Within r2SCAN, LaMgPtGe2 [I-4m2] is found to have a modulus of rigidity (G) of 57.0 GPa, an elastic modulus (E) of 144 GPa, a Poisson's ratio ν of 0.26, a ρ of 8.35 g cm⁻³, a bulk modulus B of 99.9 GPa and a universal anisotropy index A^U of 0.09. Ni₄VZr₂As₄ [Pm] was studied in r2SCAN, where its modulus of rigidity (G) equals 71.0 GPa, its elastic modulus (E) equals 182 GPa, its Poisson's ratio ν equals 0.28, its ρ equals 7.56 g cm⁻³, its bulk modulus B equals 138 GPa and its universal anisotropy index A^U equals 0.12.